Simulation summary

[LDA] Ag2 Li3 Mg3 (Amm2), magnesium-site gold (site 1 of 2), 16.7% Au: D(E) averaged from about 0.4 eV below to about 0.4 eV above EF = 0.364 states/eV per atom
[PBE] Ba1 Hf1 O6 Sr1 Ti1 (F-43m), barium-site lanthanum, 1 in 4: calculated widest band gap in the vicinity of the Fermi level = 2.692 eV, calculated highest occupied to lowest unoccupied eigenvalue gap = 0.000 eV